| Formula | Space group | System | Functional | Remark | Result |
|---|---|---|---|---|---|
| Ti<sub>2</sub>SnSe<sub>6</sub> | P-31m | - | LDA+SOC | - | DOS near E<sub>F</sub> (about ±0.2 eV) 0.389 states/eV per atom |
| Gd2BiO2 | I4/mmm | - | HSE06 | - | mean atomic volume 20.9 Å^3/atom |
| FeMnPtAu<sub>5</sub> | Pmm2 | - | PBEsol | - | DOS near E<sub>F</sub> (about ±0.2 eV) 0.652 states/eV per atom; spin polarization near the Fermi level -56.74 %; polycrystalline shear modulus in the Voigt-Reuss-Hill approximation 36.39 GPa; Young's modulus (Voigt–Reuss–Hill average) 101.9 GPa; highest spin moment of any atom 3.870 μB; Poisson's ratio ν<sub>H</sub> in the Hill approximation 0.400 |
| CrAs<sub>2</sub> (chromium diarsenide) | Pa-3 | - | r²SCAN | - | DOS near E<sub>F</sub> (about ±0.4 eV) 0.775 states/eV per atom; spin polarization near the Fermi level 4.69 %; highest spin moment of any atom 3.121 μB; energy relative to the C2/m phase -51.84 meV atom⁻¹ |
| GaS (gallium(II) sulfide) | R-3m | - | r2SCAN+D3(BJ) | - | direction-averaged hole mass m<sub>h</sub> (harmonic mean) 0.459 m_e |
| NaRb2Ag3BiSb | R3m | - | HSE06 | - | electron band mass 0.26 m_e |
| Sc<sub>5</sub>PdIn<sub>4</sub> | P4/mmm | - | PBEsol | - | ΔH<sub>f</sub> -0.58 eV/atom |
| AuP3O8 | C2/m | - | PBEsol | doubtful: two programs disagree under PBEsol | optical extinction coefficient at a wavelength of 193 nm 0.389 |
| C<sub>12</sub>H<sub>10</sub>Cl<sub>2</sub>CdN<sub>2</sub>O<sub>4</sub> | P-1 | - | r2SCAN+D3(BJ) | doubtful | electron band mass 5.83 m_e |
| CdHg<sub>2</sub>ZnTe<sub>4</sub> | I-4 | -0.8% isotropic strain within the (001) plane | PBEsol | - | mean atomic volume 32.5 Å^3/atom |
| InGa<sub>3</sub>As<sub>3</sub>Sb | P3m1 | - | PBEsol | - | ΔH<sub>f</sub> -0.19 eV/atom |
| C<sub>4</sub>H<sub>4</sub>Cl<sub>2</sub> | P-1 | - | rVV10 | - | direction-averaged hole mass m<sub>h</sub> (harmonic mean) 3.166 m_e |